When the •Si≡Si_2O defect in the near-interface region of HfO2/SiO2 on (001)-oriented Si (structural model 2) (0.5 Å into the Si from interface 1, the upper (001) face of Si against SiO2, total charge 0, reaction: Si• + NH3 → Si-NH2 + H) is calculated with r2SCAN + transition-state theory with a kT/h prefactor (remark: one path at one site in one model; the bonds that change differ from those named; the released atom ends up bonded, not free; not checked against measurements), the zero-point-corrected log10 of the reverse reaction rate in s⁻¹ at 125 °C is -4.0 and the zero-point-corrected log10 of the reverse reaction rate in s⁻¹ at 400 °C is 3.1.
We ran r2SCAN+rVV10 + transition-state theory with a kT/h prefactor on a threefold-coordinated Ga with a dangling bond, bonded to two As and one O, near the interface of Al2O3 on the cation-terminated In0.5Ga0.5As(001) surface (0.5 Å into the In0.5Ga0.5As from interface 1, the upper cation-terminated (001) face of In0.5Ga0.5As against Al2O3, total charge 0, reaction: among the atoms of Ga• + HCl, a step that breaks As-In, In-O, O-Al and Cl-H and forms In-O, In-Cl, Ga-H and Al-O) (remark: one path at one site in one model; a more direct path may be much lower; an end point may not be fully relaxed; not checked against measurements) and found that its zero-point-corrected log10 of the reverse reaction rate in s⁻¹ at 125 °C is 7.8 and its zero-point-corrected log10 of the reverse reaction rate in s⁻¹ at 400 °C is 10.1.
When an unsaturated bond on a Si atom bonded to three other Si atoms, close to the interface of Al2O3 on Si(001) (0.5 Å into the Si from interface 2, the lower (001) face of Si against Al2O3, total charge 0, reaction: Si-H + H2O → Si-OH + H2) is calculated with HISS + transition-state theory with a kT/h prefactor (remark: one path at one site in one model; not checked against measurements), the zero-point-corrected log10 of the reverse reaction rate in s⁻¹ at 125 °C is -16.5 and the zero-point-corrected log10 of the reverse reaction rate in s⁻¹ at 400 °C is -4.2.
When an O vacancy near the interface of GeO2 on Ge(001) (1.9 Å into the amorphous GeO2 from interface 1, total charge 0, reaction: Ge-Ge + HF → Ge-F + H-Ge) is calculated with HISS + transition-state theory with a kT/h prefactor (remark: one path at one site in one model; the products have a lower arrangement; not checked against measurements), the zero-point-corrected log10 of the reverse reaction rate in s⁻¹ at 125 °C is -6.5 and the zero-point-corrected log10 of the reverse reaction rate in s⁻¹ at 400 °C is 1.6.
We ran HSE06 + transition-state theory with a kT/h prefactor on an N dangling bond (backed by two Si) near the interface of Si3N4 on the polar faces of GaN (3.3 Å into the amorphous Si3N4 from interface 1, the Ga face, (0001), of GaN against Si3N4, total charge 0, reaction: N• + H2 → N-H + H) (remark: one path at one site in one model; not checked against measurements) and found that its zero-point-corrected log10 of the reverse reaction rate in s⁻¹ at 125 °C is 3.8 and its zero-point-corrected log10 of the reverse reaction rate in s⁻¹ at 400 °C is 7.7.